Calculated properties

We ran transition-state theory with Eckart tunneling on ωB97M-V//ωB97X-D3(BJ) on the gas-phase reaction RuO(OH)$_2$F$_2$ + H$_2$O → RuO(OH)$_3$F + HF (remark: this method missed its lab check on rates) and found that its log10 of the rate constant in cm³ molecule⁻¹ s⁻¹ (100 °C, high-pressure limit) is -17.4, its log10 of the rate constant in cm³ molecule⁻¹ s⁻¹ (200 °C, high-pressure limit) is -16.7, its log10 of the rate constant in cm³ molecule⁻¹ s⁻¹ (300 °C, high-pressure limit) is -16.1 and its log10 of the rate constant in cm³ molecule⁻¹ s⁻¹ (400 °C, high-pressure limit) is -15.7.

We ran transition-state theory with Eckart tunneling on ωB97M-V//ωB97X-D3(BJ) on the gas-phase protolysis TaH2(CH3O)3 + H2 → TaH3(CH3O)2 + CH3OH (remark: this method missed its lab check on rates) and found that its log10 of the rate constant in cm³ molecule⁻¹ s⁻¹ (100 °C, high-pressure limit) is -28.4, its log10 of the rate constant in cm³ molecule⁻¹ s⁻¹ (200 °C, high-pressure limit) is -25.0, its log10 of the rate constant in cm³ molecule⁻¹ s⁻¹ (300 °C, high-pressure limit) is -22.8 and its log10 of the rate constant in cm³ molecule⁻¹ s⁻¹ (400 °C, high-pressure limit) is -21.2.

We ran transition-state theory with Eckart tunneling on r²SCAN-D4//ωB97X-D3(BJ) on the gas-phase reaction SiF$_4$ + (CH$_3$)$_3$CNH$_2$ → SiF$_3$NHC(CH$_3$)$_3$ + HF (remark: the same calculation in ωB97M-V missed its lab check on rates) and found that its log10 of the rate constant in cm³ molecule⁻¹ s⁻¹ (100 °C, high-pressure limit) is -26.0, its log10 of the rate constant in cm³ molecule⁻¹ s⁻¹ (200 °C, high-pressure limit) is -23.6, its log10 of the rate constant in cm³ molecule⁻¹ s⁻¹ (300 °C, high-pressure limit) is -22.0 and its log10 of the rate constant in cm³ molecule⁻¹ s⁻¹ (400 °C, high-pressure limit) is -20.8.

When the gas-phase ligand exchange SiH3N(CH3)2 + SiF4 → SiH2FN(CH3)2 + SiHF3 is calculated with transition-state theory with Eckart tunneling on PW6B95-D3(BJ)//ωB97X-D3(BJ) (remark: not checked against measurements), the log10 of the rate constant in cm³ molecule⁻¹ s⁻¹ (100 °C, high-pressure limit) is -31.8, the log10 of the rate constant in cm³ molecule⁻¹ s⁻¹ (200 °C, high-pressure limit) is -28.2, the log10 of the rate constant in cm³ molecule⁻¹ s⁻¹ (300 °C, high-pressure limit) is -25.8 and the log10 of the rate constant in cm³ molecule⁻¹ s⁻¹ (400 °C, high-pressure limit) is -24.1.

We ran transition-state theory with Eckart tunneling on PW6B95-D3(BJ)//ωB97X-D3(BJ) on the gas-phase reaction MoH2Cp2 + Si(NH2)(OSiH3)3 → MoH(NHSi(OSiH3)3)Cp2 + H2 (second reactant: a molecular model of an amino group on oxide; surface modeled: silicon oxynitride) (remark: not checked against measurements) and found that its log10 of the rate constant in cm³ molecule⁻¹ s⁻¹ (100 °C, high-pressure limit) is -48.6, its log10 of the rate constant in cm³ molecule⁻¹ s⁻¹ (200 °C, high-pressure limit) is -42.1, its log10 of the rate constant in cm³ molecule⁻¹ s⁻¹ (300 °C, high-pressure limit) is -37.8 and its log10 of the rate constant in cm³ molecule⁻¹ s⁻¹ (400 °C, high-pressure limit) is -34.7.

We ran transition-state theory with Eckart tunneling on PBE0-D3(BJ)//ωB97X-D3(BJ) on the gas-phase protolysis Rh(NH2)2F4 + NH3 → Rh(NH2)3F3 + HF (remark: the same calculation in ωB97M-V missed its lab check on rates; needs a change of spin, so may be far slower) and found that its log10 of the rate constant in cm³ molecule⁻¹ s⁻¹ (100 °C, quartet path, high-pressure limit) is -16.7, its log10 of the rate constant in cm³ molecule⁻¹ s⁻¹ (200 °C, quartet path, high-pressure limit) is -15.8, its log10 of the rate constant in cm³ molecule⁻¹ s⁻¹ (300 °C, quartet path, high-pressure limit) is -15.1 and its log10 of the rate constant in cm³ molecule⁻¹ s⁻¹ (400 °C, quartet path, high-pressure limit) is -14.7.

We ran transition-state theory with Eckart tunneling on CCSD(T)//ωB97X-D3(BJ) on the gas-phase protolysis NiCl2 + PH3 → Ni(PH2)Cl + HCl (remark: the same calculation in ωB97M-V missed its lab check on rates; its basis overbinds saddles with such heavy atoms, so the barrier is probably too low) and found that its log10 of the rate constant in cm³ molecule⁻¹ s⁻¹ (100 °C, high-pressure limit) is -24.4, its log10 of the rate constant in cm³ molecule⁻¹ s⁻¹ (200 °C, high-pressure limit) is -21.8, its log10 of the rate constant in cm³ molecule⁻¹ s⁻¹ (300 °C, high-pressure limit) is -20.0 and its log10 of the rate constant in cm³ molecule⁻¹ s⁻¹ (400 °C, high-pressure limit) is -18.7.

When the ligand-exchange pathway from SiF$_3$CH$_3$ + Al(CH$_3$)$_3$ to SiF$_2$(CH$_3$)$_2$ + Al(CH$_3$)$_2$F in the gas phase is calculated with transition-state theory with Eckart tunneling on ωB97M-V//ωB97X-D3(BJ) (remark: not checked against measurements), the log10 of the rate constant in cm³ molecule⁻¹ s⁻¹ (100 °C, high-pressure limit) is -22.4, the log10 of the rate constant in cm³ molecule⁻¹ s⁻¹ (200 °C, high-pressure limit) is -20.9, the log10 of the rate constant in cm³ molecule⁻¹ s⁻¹ (300 °C, high-pressure limit) is -19.8 and the log10 of the rate constant in cm³ molecule⁻¹ s⁻¹ (400 °C, high-pressure limit) is -19.1.

When the gas-phase oxidative addition Ru(chd)(CO)2 + HF → RuH(chd)F(CO)2 (chd: 1,3-cyclohexadiene) is calculated with transition-state theory with Eckart tunneling on ωB97M-V//ωB97X-D3(BJ) (remark: this method missed its lab check on rates; may be far slower at low pressure), the log10 of the rate constant in cm³ molecule⁻¹ s⁻¹ (100 °C, high-pressure limit) is -24.1, the log10 of the rate constant in cm³ molecule⁻¹ s⁻¹ (200 °C, high-pressure limit) is -21.8, the log10 of the rate constant in cm³ molecule⁻¹ s⁻¹ (300 °C, high-pressure limit) is -20.3 and the log10 of the rate constant in cm³ molecule⁻¹ s⁻¹ (400 °C, high-pressure limit) is -19.2.

We ran transition-state theory with Eckart tunneling on ωB97M-V//ωB97X-D3(BJ) on the gas-phase silylation Hf(N(CH3)2)3Cp + SiH4 → Hf(N(CH3)2)3(SiH3) + CpH (remark: not checked against measurements) and found that its log10 of the rate constant in cm³ molecule⁻¹ s⁻¹ (100 °C, high-pressure limit) is -48.7, its log10 of the rate constant in cm³ molecule⁻¹ s⁻¹ (200 °C, high-pressure limit) is -41.2, its log10 of the rate constant in cm³ molecule⁻¹ s⁻¹ (300 °C, high-pressure limit) is -36.3 and its log10 of the rate constant in cm³ molecule⁻¹ s⁻¹ (400 °C, high-pressure limit) is -32.8.

We ran transition-state theory with Eckart tunneling on PBE0-D3(BJ)//ωB97X-D3(BJ) (ωB97X-V for some structures) on the vapor-phase reaction of Ni(CH$_2$CHCH$_2$)$_2$ with SiH$_3$N(CH$_3$)$_2$ to form Ni(CH$_2$CHCH$_2$)(N(CH$_3$)$_2$) and SiH$_3$CH$_2$CHCH$_2$ (remark: not checked against measurements; another path may be far faster) and found that its log10 of the rate constant in cm³ molecule⁻¹ s⁻¹ (100 °C, high-pressure limit) is -33.6, its log10 of the rate constant in cm³ molecule⁻¹ s⁻¹ (200 °C, high-pressure limit) is -29.9, its log10 of the rate constant in cm³ molecule⁻¹ s⁻¹ (300 °C, high-pressure limit) is -27.5 and its log10 of the rate constant in cm³ molecule⁻¹ s⁻¹ (400 °C, high-pressure limit) is -25.8.

We ran transition-state theory with Eckart tunneling on ωB97M-V//ωB97X-D3(BJ) on the gas-phase protolysis SiCl(CH3)3 + CH3SH → SiCl(CH3)2(SCH3) + CH4 (remark: this method missed its lab check on rates) and found that its log10 of the rate constant in cm³ molecule⁻¹ s⁻¹ (100 °C, high-pressure limit) is -44.9, its log10 of the rate constant in cm³ molecule⁻¹ s⁻¹ (200 °C, high-pressure limit) is -38.5, its log10 of the rate constant in cm³ molecule⁻¹ s⁻¹ (300 °C, high-pressure limit) is -34.3 and its log10 of the rate constant in cm³ molecule⁻¹ s⁻¹ (400 °C, high-pressure limit) is -31.4.